According to VASP (PBE, rigid bands), H|Ge1Si1|H at −1% strain with 12.5×10¹² electrons per cm² has an electric-field-induced band gap shift of 64 meV and a capacitance equivalent thickness of 1.66 nm.